When the (N_O–N_O) defect complex in anatase TiO2 [I41/amd] (charge +1, spin 1/2, about Cs symmetry, nucleus: O with 3 Ti at 1.93 to 1.95 Å, 3.08 Å from the atom with the most spin, mean of 2 alike) is calculated with PBEsol on HSE06 geometries (remark: this charge is never the stable one), the ¹⁷O hyperfine coupling (Axx + Ayy + Azz)/3 is -1.23 MHz, the electron–nuclear dipolar coupling constant T for ¹⁷O (A∥ = A_iso + 2T) is -0.88 MHz, the ¹⁷O quadrupolar coupling constant CQ is -0.72 MHz and the spin density integrated over the atom's Voronoi cell is 0.007 electrons.
When an ordered monolayer of the carboxylic acid C19H38O2 (R-COOH → RCOO* + H*, R = octadecyl, H* on a surface anion) on uncoated RuO2(110) substrate is calculated with BEEF-vdW on rev-vdW-DF2 geometries (remark: not checked against measurements; r2SCAN+rVV10's magnetism here may be an artefact; a small difference, which magnifies errors; at one density or more, without spin, though the layer may be magnetic), the differential reaction energy per molecule from 2.55 to 3.40 molecules/nm² (negative = favorable) is -2.3 eV.
When O vacancy with added N near the amorphous HfO2/amorphous SiO2 interface (distance from interface 1 into the amorphous HfO2: 5.5 Å) is calculated with HSE (remark: one site in one model), the net spin polarization N↑ − N↓ in charge state -1 is 0.00 Bohr magnetons, the nearest-neighbor distance of the N atom, to Hf, charge state -1 is 2.002 Å and the net atomic charge on the N atom from IAO population analysis, charge state -1 is -0.82 e.
We ran r²SCAN on a regular Si-O bond near the interface of HfO2 on Si(001) (0.1 Å into the Si from interface 2, the lower (001) face of Si against HfO2, total charge 0, reaction: Si-O + H2 → Si-H + H-O) (remark: one path at one site in one model; not checked against measurements) and found that its activation energy of the forward reaction is 2.30 eV.
When 4H-SiC(000-1):H (1 ML H on the top C layer) after substitution of 1.0 H nm⁻² by F (cell area 0.98 nm²) is calculated with r2SCAN+rVV10 (remark: on the hexagonally stacked one of this polytype's two terraces; this method missed its lab check on level shifts), the valence band maximum of the slab's upper half relative to vacuum is -4.50 eV and the LUMO energy of the top half of the slab with respect to the vacuum level is -1.63 eV.
When C on B's site next to a vacancy of B in h-BN [P63/mmc] (at the measured lattice, charge -2, C1 symmetry, atom: the defect's C, with 3 N as neighbours) is calculated with r²SCAN, the maximum eigenvalue of the atom's 3×3 on-site Hessian block (all other atoms frozen) is 75.6 eV/Å², the on-site IFC (intermediate axis, other atoms fixed) is 45.9 eV/Å² and the on-site IFC (softest axis, other atoms fixed) is 20.8 eV/Å².
We ran GGA-PBEsol on Sn migration by the interstitial mechanism in θ-Al2O3 [C2/m] (path: the lowest for long-range travel along one line, charge 0) (remark: a rival form or path lies close; not checked against measurements) and found that its migration volume (positive if pressure raises the barrier) is 2.3 Å^3, its ∂Em/∂ε_biax in the (001) plane, tensile strain positive is -12 meV/% and its strain derivative of the migration barrier for uniaxial stress along [100] (tensile strain positive) is -25 meV/%.
When Au on Si's site next to interstitial C in diamond cubic Si [Fd-3m] (net spin 2 μB at charge +1 and 1 μB at charge 0) is calculated with HSE (remark: the same atoms are lower as another defect; the spin is unsure; such energies were too low in their lab check), the vertical emission energy for radiative electron capture at charge state +1 is 0.89 eV, the vertical photoionization energy for electron emission from charge state 0 is 1.11 eV and the vertical photoionization energy for hole emission from charge state +1 is 0.25 eV.
When a vacancy of Se in 2H-WSe2 [P63/mmc] (net spin 0 μB at charge 0 and 1 μB at charge -1) is calculated with DD-r2SCAN + one-dimensional multiphonon theory with HSE06 coupling (remark: from an extrapolated curve; such values missed their lab check badly, and real capture can be far faster), the direct non-radiative multiphonon capture cross-section for electrons at 300 K, defect initially in charge state 0 is 2.9e-16 cm².
We ran r2SCAN with HSE06 band edges on vanadium (V, which isn't a vacancy) on Nb's site in ferroelectric LiNbO3 [R3c] (remark: less sure for a partly filled d or f shell; a charge may not be stable; the host's gap is unsure; this method missed its lab check) and found that its charge-state transition level (0/1-) referenced to the VBM is 3.54 eV, its charge-state transition level (0/1-) under the CBM is 1.49 eV, its charge-state transition level (1-/2-) referenced to the VBM is 3.78 eV and its charge-state transition level (1-/2-) under the CBM is 1.25 eV.
When a Ti_La center in hexagonal La2O3 [P-3m1] (charge +2, spin 1/2, about Cs symmetry, nucleus: Ti with 4 O at 1.82 to 1.84 Å, part of the defect, 3.32 Å from the atom with the most spin) is calculated with PBEsol on HSE06 geometries (remark: transition-metal guests' couplings missed their lab check), the ⁴⁷Ti Fermi contact term a_iso is -0.11 MHz and the ⁴⁷Ti anisotropic hyperfine coupling b (A∥ = a + 2b) is -0.20 MHz.
We ran transition-state theory on r2SCAN+rVV10 on the reaction O-H* + O-Nb(OEt)4* → (O)2Nb(OEt)3* + EtOH (later ligand exchange; following O-H* + Nb(OEt)5 → O-Nb(OEt)4* + EtOH; the grafted Nb is bonded to one O and one OH of the surface) on SiO2 (amorphous, OH coverage 4.1 nm⁻²) (simulation cell of area 1.45 nm²) (remark: this method missed its lab check on barriers; one patch of a glass that a learned potential made; the products lie above the transition state) and found that its log₁₀(k/s⁻¹) for barrier crossing at 100 °C is 8.9, its log₁₀(k/s⁻¹) for barrier crossing at 200 °C is 9.6, its log₁₀(k/s⁻¹) for barrier crossing at 300 °C is 10.1 and its log₁₀(k/s⁻¹) for barrier crossing at 400 °C is 10.4.
We ran r2SCAN on HSE06 geometries on the (C_N–Be_Al) defect complex in 2H-AlN (charge -1, spin 1/2, about C3v symmetry, nucleus: N with 1 Be at 1.77 Å and 3 Al at 1.88 to 1.89 Å, 3.09 Å from the atom with the most spin, mean of 3 alike) (remark: in a test radical the isotropic part was over 25% off the all-electron value) and found that its isotropic part of the nitrogen-14 hyperfine tensor is 7.18 MHz and its axial part b of the ¹⁴N hyperfine interaction (A∥ = a_iso + 2b) is 1.87 MHz.
We ran optB88-vdW//rev-vdW-DF2 on CH3 adlayer on the Al/Ru-terminated RuAl(110) surface (A = 1.01 nm²) (remark: not checked against measurements) and found that its average chemisorption or physisorption energy per adsorbate at 10.9 per nm², negative if bound is -1.56 eV and its average chemisorption or physisorption energy per adsorbate at 11.8 per nm², negative if bound is -1.38 eV.
When Nb segregated at the Σ5 (210)[001] symmetric tilt grain boundary in fcc Rh (solute on the Rh site 1.9 Å away from the interface plane, boundary area of 0.81 nm² per solute atom) is calculated with r²SCAN (remark: this method missed its lab check), the solute segregation energy, referenced to a substitutional site in bulk Rh (negative values favour segregation) is -0.10 eV.
We ran HSE06-D3(BJ)//r2SCAN+rVV10 on the reaction ZrCl* + F* + SiCl4(g) → ZrCl2* + SiFCl3(g) at a top Zr atom (originally bonded to 6 F; already out on the surface, 6.4 Å from its lattice site) on fluorinated monoclinic ZrO2(-111), with 18.0 F per nm² (in a rebuilt form of the surface, 1.33 nm² cell) (remark: not checked against measurements; the surface has many rebuilt forms, and lower ones may exist; the surface is metastable, as it has a lower form) and found that its reaction energy ΔE for taking up the ligand is -0.27 eV.